{"compound": "Cs₃Li₂YBr₉", "space_group": "P-3m1", "method": "HSE", "calculated band gap Eg [eV]": 0.00}